Calculated properties

| compound | space group | case | functional | remark | result |
|---|---|---|---|---|---|
| Fe2CoSn3 | Cmmm | - | r2SCAN | - | magnetic moment 1.11 μB per atom |
| Pt7Cu5 | Pmm2 | (021) surface | r2SCAN+rVV10 | - | surface energy 1.97 J/m² |
| ordered In<sub>0.5</sub>Al<sub>0.5</sub>S | P3m1 | gap: HSE06, wavelength: 589, thickness: 500 | r2SCAN with spin-orbit coupling, by independent particles and with the shift to HSE06's gap | rough | absorption coefficient at 589 nm with spin-orbit coupling 7.07 per μm |
| Sc2RhIn | Fm-3m | - | r2SCAN | - | formation energy -0.68 eV per atom |
| kesterite Cu<sub>2</sub>BeSnS<sub>4</sub> | - | - | r2SCAN+rVV10 | - | magnetic moment 0.00 μB per atom |
| MgFeGeO<sub>4</sub> | Pnma | - | r2SCAN+U | - | shear modulus 43 GPa; Young's modulus 116 GPa |
| molybdenum borocarbide(010) | Cmcm | - | r2SCAN | - | surface energy 2.01 J/m² |
| octalithium plumbate(0001) | R-3 | - | r2SCAN | - | ionization energy 4.35 eV |